We ran revPBE on a two-dimensional crystal of tungsten disulphide (+1% equibiaxial in-plane strain) (remark: without LO-TO splitting) and found that its top zone-centre optical mode is 417 1/cm.
We ran PBEsol on BAlAsSb (space group P3m1, trigonal) and found that its hole effective mass (harmonic mean over directions) is 0.228 m_e.
We ran PBE on HfTi2BaO6 (space group R3, rhombohedral) (remark: doubtful) and found that its density is 6.564 g/cm³, its ⟨d_NN⟩ is 2.093 Å, its a is 5.520 Å, its lattice parameter c is 14.60 Å and its average distance from the Ti site to its first coordination shell is 2.058 Å.
As measured, unstrained ZnTe (cubic, F-43m) has a static permittivity of 10 (unclamped). When cubic zinc telluride (uniaxial strain ε = -4.5% along [110]) is calculated with r2SCAN, the ε(0) is 10.
When ordered Nb0.5Ta0.5B (space group P4/mmm, tetragonal) (at the lattice parameters of NbTaC2) is calculated with PET-MAD-S 1.6 (machine-learned potential), the Hill-averaged shear modulus G_H is 185.3 GPa, the Young's modulus E in the Hill approximation is 454.1 GPa, the C11 is 512.0 GPa, the C12 is 231.0 GPa, the C13 is 85.04 GPa and the C33 is 653.1 GPa.
When a two-dimensional crystal of FeMnSSe (+2.4% in-plane uniaxial strain perpendicular to the shortest lattice vector, other dimensions fixed) is calculated with PBEsol (remark: doubtful), the net magnetic moment μ is 0.3 μB per atom.
We ran PET-OMAD-S+D3(BJ) (machine-learned potential) on butter of antimony (space group R-3, rhombohedral) and found that its volume per atom is 29 Å3/atom.
We ran PBEsol on PdPtFeMn (space group Pmmm, orthorhombic) (at the lattice parameters of MnFePtNi) and found that its DOS near E_F (about ±0.2 eV) is 1.094 states/eV per atom, its spin polarisation in the vicinity of the Fermi level is -26.07 % and its maximum site-projected spin moment is 3.376 Bohr magnetons.
We ran MACE-MPA-0 (machine-learned potential) on In3Te2S (space group I4/mmm, tetragonal) (at 6 GPa) and found that its volume per atom is 26 Å3/atom.
We ran HSE06 on ordered Hf0.25Ti0.75O2 (space group C2/m, monoclinic) (uniaxial strain ε = -0.75% along [001]) and found that its computed electronic band gap is 3.4 eV.
When antiperovskite NiFe3N (uniaxial strain ε = +0.75% along [110]) is calculated with LDA (remark: doubtful: it includes the strain energy of another functional's geometry), the strain energy is 2.951 meV/atom.
When IGZO (space group R3m, rhombohedral) (uniaxial strain ε = -4.5% along [0001]) is calculated with MACE-MPA-0 (machine-learned potential), the strain energy is 12.44 meV/atom and the stress along the uniaxial loading direction (positive for tension) is -6.954 GPa.
We ran r2SCAN on Zn7S6Se (space group Imm2, orthorhombic) ((001) plane strained biaxially by -1%) and found that its volume per atom is 20 Å3/atom.
We ran LDA on ordered Mg0.5Zn0.5O (space group P3m1, trigonal) and found that its Hill-averaged shear modulus G_H is 40.25 GPa, its Young's modulus E in the Hill approximation is 110.3 GPa and its energy relative to the Pmc21 phase is 1.58 meV/atom.
When ZrSi3O8 (space group C222, orthorhombic) is calculated with PBEsol, the density is 4.206 g/cm³, the ⟨d_NN⟩ is 1.806 Å, the a is 5.122 Å, the unit-cell parameter b is 9.069 Å, the lattice parameter c is 5.158 Å and the ⟨d_NN⟩ (Si site, 6-fold coordination) is 1.817 Å.
We ran PBEsol on PtTiRb4H12 (space group P-3m1, trigonal) and found that its hole effective mass (harmonic mean over directions) is 0.868 m_e.